Computed values

When CsAlSi [P4/nmm] is calculated with r²SCAN+rVV10, the average QTAIM atomic volume of Cs is 36.6 Å³, the average QTAIM atomic volume of Al is 9.7 Å³ and the average QTAIM atomic volume of Si is 37.7 Å³.
When NaPdPb [Fmmm] is calculated with DFT-r2SCAN, the average volume per atom is 22.3 Å³ per atom.
When IrPd₃Pt₁₂ [P4/mmm] is calculated with DFT-r2SCAN, the interband imaginary permittivity ε″ at 0.5 eV is 188, the interband imaginary permittivity ε″ at 0.75 eV is 81, the interband imaginary permittivity ε″ at 1 eV is 53, the interband imaginary permittivity ε″ at 1.25 eV is 40, the interband imaginary permittivity ε″ at 1.5 eV is 31 and the interband imaginary permittivity ε″ at 2 eV is 21.
We ran DFT-HSE06 on Li₂Ca₃NpO₆ [C2/m] and found that its calculated energy gap is 3.74 eV.
We ran DFT-r2SCAN on Ta₂NbPd [P4/mmm] and found that its bulk modulus B_0 is 204 GPa.
We ran DFT-r2SCAN on YNiRuB₂ [I-4m2] and found that its ħω_p (intraband, unscreened) is 4.12 eV, its smallest principal Drude plasma energy ħω_p is 3.68 eV, its ħω of the lowest plasmon is 14.76 eV, its solar energy absorption of an opaque layer is 47 %, its VLT (10 nm film) is 24 % and its spectral extent of optical hyperbolicity is 0.00 eV.
We ran DFT-r2SCAN on Ti₂Co₂IrPtZn₂ [P-4m2] and found that its bulk modulus B_0 is 191 GPa.
When Ca₂Fe₂As₂N [C2/m] is calculated with DFT-r2SCAN, the band gap pressure coefficient is -25.5 meV/GPa, the calculated dE_g/d ln V is 1.77 eV, the calculated rate of change of the minimum vertical gap with the natural logarithm of volume is 2.01 eV, the volume scaling exponent of the magnetic moment is 0.49 and the incompressibility K is 69.2 GPa.
We ran DFT-r2SCAN on Ho₂Ni₂In [P4/mbm] and found that its ρλ along the worst axis is 17.9 ×10⁻¹⁶ Ω m².
When Hf₄PtAl [I422] is calculated with DFT-r2SCAN, the C11 is 180 GPa, the C12 is 127 GPa, the C13 is 110 GPa, the C33 is 186 GPa, the C44 is 43.8 GPa and the C66 is 10.5 GPa.
When AgRh(SO₄)₂ [C2/m] is calculated with r²SCAN shifted to the HSE06 gap, the optical absorption edge at 1 μm⁻¹ (direct transitions only) is 3.14 eV, the calculated optical absorption onset relative to E_g is 0.05 eV, the optical absorption edge at 10 μm⁻¹ (direct transitions only) is 3.65 eV, the α_dir(589 nm) is 0.00 per μm and the η_max of an ideal 0.5 μm thick solar cell (direct transitions only) is 3.1 %.
When ScMg5 [P4/mmm] is calculated with DFT-r2SCAN, the interband imaginary permittivity ε″ at 0.5 eV is 55, the interband imaginary permittivity ε″ at 0.75 eV is 53, the interband imaginary permittivity ε″ at 1 eV is 66, the interband imaginary permittivity ε″ at 1.25 eV is 56, the interband imaginary permittivity ε″ at 1.5 eV is 39 and the interband imaginary permittivity ε″ at 2 eV is 21.
We ran DFT-r2SCAN on Ba₂MgAu₄In₃ [P-4m2] and found that its 5p orbital population per Ba atom (occupied states) is 6.0, its DOS-weighted average of E − E_F over occupied Ba 5p states is -13.88 eV, its 5d orbital population per Au atom (occupied states) is 9.7, its DOS-weighted average of E − E_F over occupied Au 5d states is -4.71 eV, its 5s orbital population per In atom (occupied states) is 1.5 and its DOS-weighted average of E − E_F over occupied In 5s states is -5.45 eV.
We ran DFT-r2SCAN on Na₃Hg₂RhO₆ [C2/m] and found that its 5d orbital population per Hg atom (occupied states) is 9.9, its band center ε_5d − E_VBM of occupied Hg states is -5.63 eV, its 4d orbital population per Rh atom (occupied states) is 6.7, its band center ε_4d − E_VBM of occupied Rh states is -3.79 eV, its 2p orbital population per O atom (occupied states) is 5.0 and its band center ε_2p − E_VBM of occupied O states is -2.72 eV.
We ran r²SCAN + SOC on filled β-manganese Mo₃Co₂N and found that its orbital moment of Mo for a-axis magnetisation is -0.002 μB and its orbital moment of Co for a-axis magnetisation is 0.087 μB.
When Cu₂Mg(PO₄)₂ [P1] is calculated with r²SCAN+U, the antiferromagnetic-to-paramagnetic transition temperature is 11 K, the molecular-field ordering temperature is 21 K, the Θ_CW is -13 K, the magnon band width is 14 meV, the maximum magnon velocity is 4.0 km/s and the velocity of the slowest spin waves is 0.93 km/s.